{"formula": "FeCo2", "sg": "P4/mmm", "xc": "DFT (r2SCAN)", "worst-axis ρ_0λ [×10⁻¹⁶ Ω m²]": 8.64, "charge-current spin polarization P_j [%]": 70}
{"formula": "orthorhombic MnSrKO4", "sg": "P212121", "xc": "r²SCAN+U", "magnetic moment per atom [μ_B/atom]": 0.29}